{"compound": "wurtzite GaN(0001) capacitor with Re(0001) electrodes under short-circuit boundary conditions", "system": "8 cation planes thick, hcp Re strained to fit the film, abrupt single-domain model, at the interface that the polarization points away from", "method": "r²SCAN+rVV10", "remark": "not checked against measurements", "areal density of contacts from the film's N to the electrode's Re [per nm²]": 22.8, "shortest length of contacts from the film's N to the electrode's Re [Å]": 2.15, "mean length of contacts from the film's N to the electrode's Re [Å]": 2.40, "areal density of contacts from the film's Ga to the electrode's Re [per nm²]": 22.8, "shortest length of contacts from the film's Ga to the electrode's Re [Å]": 2.81, "mean length of contacts from the film's Ga to the electrode's Re [Å]": 3.04}
{"compound": "wurtzite Al₀.₆₇Sc₀.₃₃N(0001) capacitor with Re(0001) electrodes under short-circuit boundary conditions", "system": "8 cation planes thick, ordered alloy with zigzag chains of the rarer cation, hcp Re strained to fit the film, abrupt single-domain model, at the interface that the polarization points away from", "method": "r²SCAN+rVV10", "remark": "not checked against measurements", "areal density of contacts from the film's N to the electrode's Re [per nm²]": 21.7, "shortest length of contacts from the film's N to the electrode's Re [Å]": 2.28, "mean length of contacts from the film's N to the electrode's Re [Å]": 2.34, "areal density of contacts from the film's Al to the electrode's Re [per nm²]": 14.5, "shortest length of contacts from the film's Al to the electrode's Re [Å]": 2.63, "mean length of contacts from the film's Al to the electrode's Re [Å]": 2.90}